Task: estimate the ωB97M-V/SMD//B3LYP-D4 result for HCl-induced Si–H bond breaking in the silicon model cluster Si(SiH<sub>3</sub>)<sub>3</sub>–H in water (microsolvated by 3 additional H2O, c(preassociated etchant) = 1 mol/L, direct path without an adduct) (remark: this method missed its lab check).
Answer: overall free-energy barrier ΔG‡ (25 °C, largest climb from the reactants or any earlier minimum) 101.6 kJ mol⁻¹ and base-10 logarithm of the per-bond Eyring rate in s⁻¹ at 25 °C and a pre-associated etchant concentration of 1 mol L⁻¹ -5.0

Q: What does LC-ωPBE-D3(BJ)/SMD//B3LYP-D4 give for the aqueous cleavage of the Sn-O bond of Sn(OH)3-OSn(OH)3 (a cluster model of SnO2) by oxalic acid (3 extra explicit H2O, [etchant] = 1 M, incoming ligand coordinates to the metal first) (remark: this method missed its lab check; rough, as its top isn't a saddle; the metal has fewer neighbors than in many solids, so may react far more easily than its film; the metal may hold too few waters; ωB97M-V's barriers on metals are below measured ones; forms with a further bridge, which can be much lower, were left out)?
A: The overall free-energy barrier ΔG‡ (25 °C, largest climb from the reactants or any earlier minimum) is 60.0 kJ mol⁻¹ and the log10 of the Eyring rate constant per bond (s⁻¹) at 25 °C and 1 M etchant is 2.3.

Q: What does PBE0-D3(BJ)/SMD//B3LYP-D4 give for the Si-N hydrolysis step in acidic wet etching of SiCN (modeled by the Si(CH<sub>3</sub>)(OH)<sub>2</sub>-NHSiH<sub>3</sub> cluster) with aqueous H<sub>3</sub>O⁺ (associative pathway, 3 additional explicit waters, etchant concentration 1 mol/L) (remark: this method missed its lab check; ωB97M-V's Si-N barriers are far below those from measured etch rates)?
A: The overall free-energy barrier ΔG‡ (25 °C, largest climb from the reactants or any earlier minimum) is 43.9 kJ mol⁻¹ and the log10 of the Eyring rate constant per bond (s⁻¹) at 25 °C and 1 M etchant is 5.1.

Q: What does ωB97M-V/SMD//B3LYP-D4 give for the aqueous-phase water attack that cleaves the Si-O bond of a low-k carbon-doped oxide model (the Si(CH<sub>3</sub>)<sub>2</sub>(OH)-OSiH<sub>3</sub> cluster) (3 additional explicit water molecules, pure water, associative mechanism) (remark: this method missed its lab check)?
A: The overall free-energy barrier ΔG‡ (25 °C, largest climb from the reactants or any earlier minimum) is 129.3 kJ mol⁻¹ and the decadic logarithm of the Eyring–Polanyi rate per bond in s⁻¹ at 25 °C in neat water is -9.9.

Task: estimate the ωB97M-V/SMD//B3LYP-D4 result for the Si-Si oxidation step for Si in HF/H<sub>2</sub>O<sub>2</sub>/H2O solution (cluster model: Si(SiH<sub>3</sub>)(OH)<sub>2</sub>-SiH<sub>3</sub>) (3 further explicit waters, etchant at 1 mol/L, its parts already together, an alternative to the lowest path found, multistep oxidation) (remark: this method missed its lab check).
Answer: overall free-energy barrier ΔG‡ (25 °C, largest climb from the reactants or any earlier minimum) 90.0 kJ mol⁻¹

Q: What does ωB97M-V/C-PCM//B3LYP-D4 give for the aqueous cleavage of the Si-C bond of SiF3-CH3 (a cluster model of a low-k organosilicate) by F⁻ with NH4⁺ (3 further explicit waters, etchant at 1 mol/L, its parts already together, an alternative to the lowest path found, associative path) (remark: this method missed its lab check)?
A: The overall free-energy barrier ΔG‡ (25 °C, largest climb from the reactants or any earlier minimum) is 129.8 kJ mol⁻¹.

Q: What does PBE0-D3(BJ)/SMD//B3LYP-D4 give for the aqueous cleavage of the Si-O bond of Si(OSiH3)2(OCH3)-OSiH3 (a cluster model of SiO2) by water (3 further explicit waters, in pure water, associative path) (remark: this method missed its lab check)?
A: The overall free-energy barrier ΔG‡ (25 °C, largest climb from the reactants or any earlier minimum) is 82.9 kJ mol⁻¹ and the decadic logarithm of the Eyring–Polanyi rate per bond in s⁻¹ at 25 °C in neat water is -1.7.

Q: What does ωB97M-V/C-PCM//B3LYP-D4 give for the NH<sub>3</sub>-induced splitting of the Si–N bond in a water-solvated silicon nitride cluster (SiF<sub>3</sub>-NHSiH<sub>3</sub>) (associative pathway, 3 additional explicit waters, etchant concentration 1 mol/L) (remark: this method missed its lab check; ωB97M-V's Si-N barriers are far below those from measured etch rates)?
A: The overall free-energy barrier ΔG‡ (25 °C, largest climb from the reactants or any earlier minimum) is 49.7 kJ mol⁻¹ and the log10 of the Eyring rate constant per bond (s⁻¹) at 25 °C and 1 M etchant is 4.1.

Task: estimate the r2SCAN-D4/SMD//B3LYP-D4 result for the SiON wet-etch step in which HF and H<sub>3</sub>O⁺ jointly cleave the Si-N bond of the model cluster Si(OSiH<sub>3</sub>)<sub>2</sub>(NH<sub>2</sub>)-NHSiH<sub>3</sub> in water (associative route in 1 M pre-associated etchant with 3 extra explicit solvent waters) (remark: this method missed its lab check; probably overstates the barrier, as another protonated group would leave first; another path, with a much lower barrier, may be taken instead; ωB97M-V's Si-N barriers are far below those from measured etch rates).
Answer: overall free-energy barrier ΔG‡ (25 °C, largest climb from the reactants or any earlier minimum) 28.9 kJ mol⁻¹ and base-10 logarithm of the per-bond Eyring rate in s⁻¹ at 25 °C and a pre-associated etchant concentration of 1 mol L⁻¹ 7.7

Q: What does r2SCAN-D4/SMD//B3LYP-D4 give for the aqueous cleavage of the Si-O bond of Si(CH3)(OH)2-OSiH3 (a cluster model of a low-k organosilicate) by HF (3 further explicit waters, etchant at 1 mol/L, associative path) (remark: this method missed its lab check)?
A: The overall free-energy barrier ΔG‡ (25 °C, largest climb from the reactants or any earlier minimum) is 64.2 kJ mol⁻¹ and the log10 of the Eyring rate constant per bond (s⁻¹) at 25 °C and 1 M etchant is 1.5.

Task: estimate the ωB97M-V/SMD//B3LYP-D4 result for the aqueous-phase H<sub>3</sub>O⁺-promoted hydrolysis of the Si–N linkage in a Si(OSiH<sub>3</sub>)<sub>2</sub>(OH)-NHSiH<sub>3</sub> cluster representing silicon oxynitride (associative pathway, 3 additional explicit waters, etchant concentration 1 mol/L) (remark: this method missed its lab check; ωB97M-V's Si-N barriers are far below those from measured etch rates).
Answer: overall free-energy barrier ΔG‡ (25 °C, largest climb from the reactants or any earlier minimum) 47.6 kJ mol⁻¹, log10 of the Eyring rate constant per bond (s⁻¹) at 25 °C and 1 M etchant 4.5 and log_10 of the second-order transition-state theory rate constant per bond in M⁻¹ s⁻¹ (25 °C, dilute limit) 4.5

Q: What does ωB97M-V/C-PCM//B3LYP-D4 give for the water-only wet etch step on an oxidized Ge nitride surface (cluster Ge(OH)<sub>3</sub>-NH<sub>2</sub>, Ge-N bond hydrolyzed) (3 additional explicit water molecules, pure water, associative mechanism) (remark: this method missed its lab check)?
A: The overall free-energy barrier ΔG‡ (25 °C, largest climb from the reactants or any earlier minimum) is 42.9 kJ mol⁻¹ and the decadic logarithm of the Eyring–Polanyi rate per bond in s⁻¹ at 25 °C in neat water is 5.3.

Q: What does r2SCAN-D4/SMD//B3LYP-D4 give for the NH<sub>3</sub>-aided aqueous reaction of water with the InP model cluster In(OH)<sub>2</sub>(H<sub>2</sub>O)-PH<sub>2</sub> that breaks the In–P bond (with 3 more explicit water molecules and 1 mol dm⁻³ etchant, entering group attaches to the metal first, not the most favourable route found) (remark: this method missed its lab check; the metal has fewer neighbors than in many solids, so may react far more easily than its film; the metal may hold too few waters; ωB97M-V's barriers on metals are below measured ones)?
A: The overall free-energy barrier ΔG‡ (25 °C, largest climb from the reactants or any earlier minimum) is 86.6 kJ mol⁻¹.

Q: What does DLPNO-CCSD(T)/CBS//B3LYP-D4 plus ωB97M-V/SMD solvation give for the aqueous cleavage of the Si-O bond of Si(OSiH3)F2-OSiH3 (a cluster model of SiO2) by HF (1 further explicit water, etchant at 1 mol/L, associative path) (remark: this method missed its lab check)?
A: The overall free-energy barrier ΔG‡ (25 °C, largest climb from the reactants or any earlier minimum) is 58.6 kJ mol⁻¹ and the log10 of the Eyring rate constant per bond (s⁻¹) at 25 °C and 1 M etchant is 2.5.

Task: estimate the PBE0-D3(BJ)/SMD//B3LYP-D4 result for the cleavage of the Si–Br bond by water, assisted by HF, in the Si(SiH<sub>3</sub>)<sub>3</sub>–Br cluster model of halogen-etched silicon in aqueous solution (associative pathway, 3 additional explicit waters, etchant concentration 1 mol/L) (remark: this method missed its lab check; rough, as its top isn't a saddle).
Answer: effective activation Gibbs energy at 25 °C (maximum rise above the lowest preceding minimum, reactants and off-path minima included) 44.4 kJ mol⁻¹ and log10 of the Eyring rate constant per bond (s⁻¹) at 25 °C and 1 M etchant 5.0

Q: What does ωB97M-V/C-PCM//B3LYP-D4 give for the aqueous cleavage of the Si-Si bond of SiH(OSiH3)2-SiH3 (a cluster model of silicon's native oxide) by F⁻ (3 extra explicit H2O, [etchant] = 1 M, associative alternative to the lowest pathway found) (remark: this method missed its lab check; rough, as a constrained structure stands in for a saddle)?
A: The overall free-energy barrier ΔG‡ (25 °C, largest climb from the reactants or any earlier minimum) is 48.0 kJ mol⁻¹.

Q: What does r2SCAN-D4/SMD//B3LYP-D4 give for Si–Si bond oxidation by H<sub>2</sub>O<sub>2</sub> in water at a SiHF-Si edge site of the H-capped Si10 cage cluster modeling Si(100) (extra explicit H2O: 3, etchant: 1 mol/L, reaction type: multistep oxidation) (remark: this method missed its lab check)?
A: The overall free-energy barrier ΔG‡ (25 °C, largest climb from the reactants or any earlier minimum) is 41.4 kJ mol⁻¹ and the log10 of the Eyring rate constant per bond (s⁻¹) at 25 °C and 1 M etchant is 5.5.

Q: What does ωB97M-V/C-PCM//B3LYP-D4 give for the cleavage of the Al–O bond by HF in water for the AlF<sub>2</sub>(H<sub>2</sub>O)-OAl(OH)<sub>2</sub>(H<sub>2</sub>O) cluster model of Al<sub>2</sub>O<sub>3</sub> (3 extra explicit H2O, [etchant] = 1 M, incoming ligand coordinates to the metal first) (remark: this method missed its lab check; the metal has fewer neighbors than in many solids, so may react far more easily than its film; the metal may hold too few waters; ωB97M-V's barriers on metals are below measured ones; forms with a further bridge, which can be much lower, were left out)?
A: The overall free-energy barrier ΔG‡ (25 °C, largest climb from the reactants or any earlier minimum) is 19.8 kJ mol⁻¹ and the log10 of the Eyring rate constant per bond (s⁻¹) at 25 °C and 1 M etchant is 9.3.

Task: estimate the ωB97M-V/SMD//B3LYP-D4 result for the aqueous cleavage of the Si-N bond of Si(NH2)F2-N(SiH3)2 (a cluster model of silicon nitride) by OH⁻ (3 further explicit waters, etchant at 1 mol/L, an alternative to the lowest path found, associative path) (remark: this method missed its lab check; ωB97M-V's Si-N barriers are far below those from measured etch rates).
Answer: overall free-energy barrier ΔG‡ (25 °C, largest climb from the reactants or any earlier minimum) 66.6 kJ mol⁻¹

Task: estimate the r2SCAN-D4/SMD//B3LYP-D4 result for the Si-O hydrolysis step in acidic wet etching of SiO<sub>2</sub> (modeled by the Si(OSiH<sub>3</sub>)<sub>3</sub>-OH cluster) with aqueous H<sub>3</sub>O⁺ (associative pathway, 3 additional explicit waters, etchant concentration 1 mol/L) (remark: this method missed its lab check; probably too high, as the hydronium must stay beside the bond).
Answer: overall free-energy barrier ΔG‡ (25 °C, largest climb from the reactants or any earlier minimum) 79.7 kJ mol⁻¹ and log10 of the Eyring rate constant per bond (s⁻¹) at 25 °C and 1 M etchant -1.2

Task: estimate the ωB97M-V/SMD//B3LYP-D4 result for the Ge(SiH<sub>3</sub>)<sub>2</sub>F-SiH<sub>3</sub> + CH3C(O)OOH reaction in water (Ge-Si bond oxidation, cluster model of SiGe) (extra explicit H2O: 3, etchant: 1 mol/L, reaction type: multistep oxidation) (remark: this method missed its lab check; ωB97M-V's barriers for Ge and SiGe are far above those from measured etch rates).
Answer: overall free-energy barrier ΔG‡ (25 °C, largest climb from the reactants or any earlier minimum) 84.9 kJ mol⁻¹, log10 of the Eyring rate constant per bond (s⁻¹) at 25 °C and 1 M etchant -2.1 and log_10 of the second-order transition-state theory rate constant per bond in M⁻¹ s⁻¹ (25 °C, dilute limit) -2.1

Q: What does r2SCAN-D4/SMD//B3LYP-D4 give for the reaction of SiH<sub>2</sub>(SiH<sub>3</sub>)-SiH<sub>3</sub> (a silicon cluster model) with H<sub>3</sub>O⁺ in water that hydrolyzes the Si–Si bond (microsolvated by 3 additional H2O, c(etchant) = 1 mol/L, direct path without an adduct) (remark: this method missed its lab check; probably too high, as the hydronium must stay beside the bond)?
A: The overall free-energy barrier ΔG‡ (25 °C, largest climb from the reactants or any earlier minimum) is 168.4 kJ mol⁻¹ and the log10 of the Eyring rate constant per bond (s⁻¹) at 25 °C and 1 M etchant is -16.7.

Task: estimate the ωB97M-V/C-PCM//B3LYP-D4 result for the aqueous cleavage of the Si-O bond of Si(OH)2-O in the ring Si(OH)2O(Si(OH)2O)3 (a cluster model of SiO2) by water (helped by H3PO4) (3 further explicit waters, etchant at 1 mol/L, an alternative to the lowest path found, associative path) (remark: this method missed its lab check).
Answer: overall free-energy barrier ΔG‡ (25 °C, largest climb from the reactants or any earlier minimum) 93.4 kJ mol⁻¹

Task: estimate the r2SCAN-D4/SMD//B3LYP-D4 result for the aqueous cleavage of the Si-O bond of Si(OSiH3)3-OSiH3 (a cluster model of SiO2) by acid hydrolysis with H3O⁺ (3 further explicit waters, etchant at 1 mol/L, a second alternative to the lowest path found, associative path) (remark: this method missed its lab check; probably too high, as the hydronium must stay beside the bond).
Answer: overall free-energy barrier ΔG‡ (25 °C, largest climb from the reactants or any earlier minimum) 98.4 kJ mol⁻¹